According to r²SCAN-L, orthorhombic Sc2Nb2BiAs (Cmcm, no. 63) (remark: doubtful: it includes the strain energy of another functional's geometry) has a ScNbBi–ScNbAs mixing energy (I4/mmm endmembers as reference) of 58.56 meV/atom.